* orthorhombic Ge2SeTe in Pmc21: MS2 harmonic mean of the directional hole effective masses 0.466 m_e
* monoclinic PbSnSSe in Cm: r2SCAN meta-GGA harmonic mean of the directional hole effective masses 0.125 m_e
* monoclinic La2TaNbO8 in C2: HSE06 hybrid DFT (remark: doubtful) harmonic mean of the directional hole effective masses 1.798 m_e
* trigonal CaAg2Se2 in P-3m1: mBEEF harmonic mean of the directional hole effective masses 0.705 m_e
* monoclinic AlIn4GaP4As2 in Cm: r2SCAN meta-GGA harmonic mean of the directional hole effective masses 0.176 m_e, energy of mixing ΔE_mix (reference states: In5GaP4As2 and Al5GaP4As2, both in space group Cm) 17.57 meV atom⁻¹
* rhombohedral Zr3S2Se4 in R3: r2SCAN+D3(BJ) harmonic mean of the directional hole effective masses 0.641 m_e
* tetragonal Sr3PbTe4 in P4/mmm: r2SCAN+rVV10 harmonic mean of the directional hole effective masses 0.228 m_e
* monoclinic Bi5SbS3Te6 in Cm, two-dimensional (2D) nanosheet, 1 layer: r2SCAN+D3(BJ) harmonic mean of the directional hole effective masses 0.372 m_e
* monoclinic Li3AlGa2O6 in C2/m: r2SCAN meta-GGA harmonic mean of the directional hole effective masses 1.662 m_e
* monoclinic Sb4SSeTe4 in Cm: rev-vdW-DF2 (remark: doubtful: the gap is so narrow that the bands may be inverted) harmonic mean of the directional hole effective masses 0.182 m_e
* Be2SeTe in I-42d: WC harmonic mean of the directional hole effective masses 0.401 m_e
* In2TaNbO8 in P2: TM (remark: doubtful) harmonic mean of the directional hole effective masses 2.004 m_e
* rhombohedral In5AlP6 in R3: r2SCAN meta-GGA harmonic mean of the directional hole effective masses 0.265 m_e
* tetragonal CdZnSiGeAs4 in I-4: sX-LDA harmonic mean of the directional hole effective masses 0.173 m_e
* tetragonal In4AlPAs4 in I-4m2: OFR2 harmonic mean of the directional hole effective masses 0.077 m_e
* KInIBr2 in P1: r2SCAN meta-GGA harmonic mean of the directional hole effective masses 0.690 m_e, energy of mixing ΔE_mix (reference states: KInI3 and KInBr3, both in space group R3) 3.579 meV atom⁻¹
* monoclinic LiScI4 in C2/m: MS2 (remark: doubtful) harmonic mean of the directional hole effective masses 0.987 m_e
* monoclinic MgAg2SiSSe3 in Cm: SCAN+rVV10 harmonic mean of the directional hole effective masses 0.819 m_e
* monoclinic MgGa2Se2Te2 in C2: mTASK harmonic mean of the directional hole effective masses 0.413 m_e
* CdI2-type silicon disulfide, two-dimensional (2D) nanosheet, 3 layers: rMS-RPBEl harmonic mean of the directional hole effective masses 0.343 m_e
* orthorhombic InGaS3 in Cmc21: r2SCAN+D3(BJ) harmonic mean of the directional hole effective masses 0.805 m_e
* rhombohedral Y2CBr2 in R-3m, two-dimensional (2D) nanosheet, 1 layer: r2SCAN+D3(BJ)-ATM (remark: doubtful) harmonic mean of the directional hole effective masses 0.810 m_e
* monoclinic Bi2STeI2 in Pm: TASK harmonic mean of the directional hole effective masses 1.588 m_e
* cubic K2MnH6 in Fm-3m: DFT (PBEsol) (remark: doubtful) harmonic mean of the directional hole effective masses 2.932 m_e
* monoclinic CuAg3Cd2I8 in C2: GFN1-xTB (tight binding) harmonic mean of the directional hole effective masses 0.896 m_e, energy of mixing ΔE_mix (reference states: Ag2CdI4 and Cu2CdI4, both in space group I-42m) -2.761 meV atom⁻¹
* monoclinic SbSeCl in C2/m, two-dimensional (2D) nanosheet, 4 layers: r2SCAN+D3(BJ)-ATM harmonic mean of the directional hole effective masses 0.607 m_e
* tetragonal Ba2HfS2Se2 in I4/mmm: TASK (remark: doubtful) harmonic mean of the directional hole effective masses 0.922 m_e
* tetragonal MgTl2SiSe4 in I-42m: DFT (PBEsol) harmonic mean of the directional hole effective masses 0.506 m_e, G_Hill 13.06 GPa, polycrystalline Young's modulus (Hill) 34.40 GPa, elastic stiffness coefficient c11 47.58 GPa, elastic stiffness coefficient c12 19.42 GPa
* tetragonal LiAg3Cl4 in I-42m: r2SCAN meta-GGA harmonic mean of the directional hole effective masses 1.785 m_e, median energy of optical excitations 8.987 eV
* monoclinic BaHfAsPO8 in Cm: LAK (remark: doubtful) harmonic mean of the directional hole effective masses 3.969 m_e
* monoclinic CdHgTe2 in P21/c, two-dimensional (2D) nanosheet, 1 layer: GAM harmonic mean of the directional hole effective masses 0.634 m_e
* Hf4TeSe3H4I4 in R3m: SCAN+rVV10 harmonic mean of the directional hole effective masses 0.698 m_e